Within rev-vdW-DF2, Hf incorporated on the Y sublattice in GaRh2YSi [P4/nmm, #129] (site fraction 1/8) (remark: doubtful: it includes the strain energy of another functional's geometry) is found to have a substitution energy of 0.79 eV.
Within SG4, the (10-10) surface of FrRb2Br3 [P-3m1] (12.8 Å film) is found to have an electron affinity of 1.72 eV.
Zr incorporated on the vanadium sublattice in AlCr2VB4 [Pmmm, #47] (site fraction 1/4) was studied in r²SCAN, where its lattice constant a equals 2.962 Å, its lattice constant b equals 2.996 Å, its lattice constant c equals 8.108 Å, its mean distance from the doped site to its 12 nearest neighbours equals 2.365 Å and its change in volume per atom equals 3.243 %.
Within r2SCAN+SOC, a (100)-oriented Ag4BaSb2 surface [P4_2/mnm, #136] (d_slab = 12.7 Å) is found to have a surface energy of 0.55 J/m2.
Within GGA-PBEsol, Cu2Ti [P6_3/mmc, #194] is found to have a formation energy of -0.06 eV/atom.
Zr incorporated on the Nb sublattice in NbHf2Sb [P4/mmm, #123] (site fraction 1/8) was studied in r²SCAN, where its substitution energy equals 0.02 eV.
A neutral vacancy on the Mo sublattice in GaPtMo6 [Pm-3, #200] (pure-element reservoirs, 32-atom supercell) was studied in r²SCAN, where its formation energy equals 2.88 eV.
Within HSE06, a neutral Mg vacancy in MgLa7 [Fm-3m] (32-atom cell, Mg-rich) (remark: doubtful: it includes the strain energy of another functional's geometry) is found to have a formation energy of 1.86 eV.
A neutral vacancy on the Br sublattice (site 1 of 2) in AgNa2SbBr6 [R3, #146] (calculated in a cell of 40 atoms) was studied in DD-RSH-CAM, where its calculated widest gap near the Fermi level equals 2.449 eV, its calculated gap between filled and empty levels equals 2.449 eV, its net spin moment of the cell equals 1 μB and its largest spin moment on one atom equals 0.585 μB.
Within GGA-PBEsol, a (11-20)-oriented CuGePS surface [R3m, #160] (d_slab = 7.5 Å) is found to have a surface energy of 0.68 J/m2.
a (100)-oriented MgCaSrAsSb surface [Cmc2_1, #36] (d_slab = 9.0 Å) was studied in HSE06, where its mean distance to the nearest neighbour equals 2.801 Å, its distance between the film's outermost nuclei equals 6.833 Å and its shortest distance between two atoms equals 2.591 Å.
IrBiSe [P21/c] was studied in PET-MAD-S 1.6 (machine-learned potential), where its bulk modulus equals 121 GPa.
Mo2W3Ta3 [Immm, #71] was studied in PET-OMat-S (machine-learned potential), where its lowest optical phonon at the zone centre (negative if imaginary) equals 84.39 cm⁻¹.
TiSn3S6Se2 [C2] was studied in HSE06, where its calculated widest gap near the Fermi level equals 1.001 eV and its calculated gap between filled and empty levels equals 1.001 eV.
The (001) surface of Co4InO8 [F-43m] (12.2 Å film) was studied in r²SCAN (remark: doubtful: the run may have ended in a false, metastable or unconverged electronic or spin state), where its magnetic moment equals 0.03 μB/atom.
Within HSE06, a neutral vacancy on the S sublattice (site 6 of 7) in ZnCd7S7Te [R3m, #160] (calculated in a cell of 48 atoms) is found to have a calculated widest gap near the Fermi level of 0.492 eV and a calculated gap between filled and empty levels of 0.492 eV.
In incorporated on the Mg sublattice (14-fold site) in YMg3Ca2 [P4/mmm, #123] (site fraction 1/12) was studied in PET-OMAD-S (machine-learned potential), where its substitution energy equals -1.05 eV.
a (100)-oriented Pt3YP surface [I4mm, #107] (d_slab = 4.0 Å) was studied in r²SCAN, where its density of states within about 0.2 eV of the Fermi level equals 0.416 states/eV per atom.
The (001) surface of Ti8In [I4/mmm] (5.9 Å film) was studied in HSE06, where its work function equals 3.73 eV.
Within RS-DDH, Li2B2SeS3 [C2, #5] is found to have a calculated band gap of 3.49 eV.
Within r2SCAN+SOC, Nb3CN2 [R32] is found to have a density of states within about 0.4 eV of the Fermi level of 0.352 states/eV per atom.
Within r2SCAN+SOC, a (110)-oriented InAuSb surface [F-43m, #216] (d_slab = 9.4 Å) is found to have a work function of 4.35 eV.
Within r²SCAN, the (001) surface of Np2Se5 [P42/nmc] (5.2 Å film) (remark: doubtful) is found to have a work function of 4.73 eV.
Within HSE06, Ni substituting for Ir (site 3 of 3) in RuIr3 [C2/m] (1 in 24) is found to have a substitution energy of 0.59 eV.
Within r2SCAN+D4, a two-dimensional structure of ordered GaSe0.5S0.5 [Cm, #8] (1 layer thick) (remark: doubtful) is found to have an electron affinity of 3.50 eV.
Al incorporated on the Fe sublattice in Fe2Si3 [P-3m1, #164] (site fraction 1/18) was studied in TM (remark: doubtful: it includes the strain energy of another functional's geometry), where its substitution energy equals 1.16 eV.
Within LDA, VZrHfS6 [Cm, #8] is found to have a density of states within about 0.2 eV of the Fermi level of 0.512 states/eV per atom, a spin polarisation near the Fermi level of 96.57 % and a largest spin moment on one atom of 0.990 μB.
Neutral Cd on the Te site (site 3 of 6) in ordered CdSe0.25Te0.75 [Pm, #6] (pure-element reservoirs, 32-atom supercell) was studied in r²SCAN, where its formation energy equals 3.16 eV.
Within r²SCAN, SnLa4Se3 [I4/mmm, #139] is found to have a lattice constant a of 6.246 Å, a lattice constant c of 12.49 Å, a density of 6.209 g/cm³, a mean distance to the nearest neighbour of 3.106 Å and a shortest distance between two atoms of 3.078 Å.
Within r²SCAN, a (100)-oriented AlIn2NAs2 surface [I-4m2, #119] (d_slab = 7.9 Å) is found to have a mean distance to the nearest neighbour of 2.298 Å, a distance between the film's outermost nuclei of 6.645 Å and a shortest distance between two atoms of 2.135 Å.
Within GGA-PBEsol, a neutral vacancy on the Ni sublattice (14-fold site) in Ni6SrP2 [P4/mmm, #123] (pure-element reservoirs, 36-atom supercell) is found to have a formation energy of 1.10 eV.
Within LDA, a two-dimensional structure of Mo2SSe2Te [C2/m, #12] (2 monolayers) is found to have an ionization potential of 5.95 eV.